First-principles data

## hydroxylated m-HfO2(-111) with 2.3 terminal and 2.3 bridging OH groups per nm², reaction O-H* + O-Hf(NEtMe)3* → (O)2Hf(NEtMe)2* + HNEtMe (later ligand exchange; following O-H* + Hf(NEtMe)4 → O-Hf(NEtMe)3* + HNEtMe; the grafted Hf is bonded to two O of the surface), 1.31 nm² cell
r2SCAN+rVV10 results
remark: this method missed its lab check on barriers; a higher saddle may lie on the way; the path ends above the lowest product, and the step's own rise may be far lower
overall barrier (largest rise from any state to a later one, desorption included): 1.58 eV

## hydroxylated (101) surface of α-cristobalite SiO2, 4.9 OH nm⁻², all single silanols, reaction O-SiH2(NEt2)* + OH → O-SiH2(OH)* + NEt2 (ligand's substitution by a radical; following O-H* + SiH2(NEt2)2 → O-SiH2(NEt2)* + HNEt2; the grafted Si is bonded to one O of the surface), 1.63 nm² cell
HSE06-D3(BJ)//r2SCAN+rVV10 results
remark: not checked against measurements; no saddle was found
overall barrier (largest rise from any state to a later one, desorption included): 0.79 eV